First-principles data

Within DFT-r2SCAN, HoO(OH) in Pmn21 is found to have a density of 7.24 g/cm³ and an energy above competing phases of 41 meV/atom.
Within r2SCAN+rVV10, tetragonal Mg₂CuCsSe₃ in P4₂/mmc is found to have a density of 4.32 g/cm³, an energy above competing phases of 105 meV/atom and a cohesive energy of 3.51 eV/atom.
Within r2SCAN+rVV10, cubic TlCa₃ in Fm3̄m is found to have a density of 4.21 g/cm³, a cohesive energy of 2.46 eV/atom and a states at Fermi level of 0.783 per eV per atom.
Within DFT-r2SCAN, orthorhombic CrMg₃N₄ in Pnma is found to have a density of 3.10 g/cm³, an energy above competing phases of 30 meV/atom and a cohesive energy of 4.32 eV/atom.
In experiments on AgCsO (KAgO type, I-4), the density is 5.26 g/cm³ (X-ray density). orthorhombic AgCsO in Cmcm was studied in r2SCAN+rVV10, where its density equals 4.92 g/cm³, its energy above competing phases equals 49 meV/atom and its cohesive energy equals 3.10 eV/atom.
Al2HfS4 in P-3m1 was studied in r2SCAN+rVV10, where its density equals 3.88 g/cm³, its energy above competing phases equals 53 meV/atom and its cohesive energy equals 5.13 eV/atom.
Within DFT-r2SCAN, monoclinic SiB₂O₅ in C2 is found to have a density of 1.90 g/cm³, an energy above competing phases of 33 meV/atom and a cohesive energy of 6.60 eV/atom.
tetragonal Co₄Fe₂VTi in P4/mmm was studied in DFT-r2SCAN, where its density equals 7.71 g/cm³, its energy above competing phases equals 19 meV/atom, its cohesive energy equals 4.93 eV/atom and its states at Fermi level equals 0.49 per eV per atom.
Within DFT-r2SCAN, VSiC2 in R-3m is found to have a density of 4.94 g/cm³, an energy above competing phases of 581 meV/atom, a cohesive energy of 6.01 eV/atom and a states at Fermi level of 0.31 per eV per atom.
hexagonal Co₃HfB₂ in P6/mmm was studied in DFT-PBE, where its density equals 10.18 g/cm³, its energy above competing phases equals 15 meV/atom, its cohesive energy equals 6.24 eV/atom and its states at Fermi level equals 0.43 per eV per atom.
Within DFT-r2SCAN, orthorhombic Ag₂Na₅F₈ in Cmmm is found to have a density of 3.96 g/cm³, a cohesive energy of 3.59 eV/atom and a states at Fermi level of 0.055 per eV per atom.
triclinic H₅S₇O₁₂N₃ in P1 was studied in r2SCAN+D4, where its density equals 2.14 g/cm³ and its energy above competing phases equals 125 meV/atom.
Within DFT-PBE, cubic Al₆CoNd₂ in Fm3̄m is found to have a density of 4.90 g/cm³, an energy above competing phases of 30 meV/atom and a states at Fermi level of 0.36 per eV per atom.
Ta5Ni2Ge3 in Cmc21 was studied in DFT-r2SCAN, where its density equals 13.34 g/cm³, its energy above competing phases equals 94 meV/atom, its cohesive energy equals 6.40 eV/atom and its states at Fermi level equals 0.51 per eV per atom.
orthorhombic ZnLaGe₂ in Cmcm was studied in DFT-r2SCAN, where its density equals 6.74 g/cm³, its cohesive energy equals 3.90 eV/atom and its states at Fermi level equals 0.301 per eV per atom.
tetragonal Ti₅GeSb₂ in I4/mcm was studied in DFT-r2SCAN, where its density equals 6.57 g/cm³, its energy above competing phases equals -23 meV/atom, its cohesive energy equals 4.71 eV/atom and its states at Fermi level equals 0.80 per eV per atom.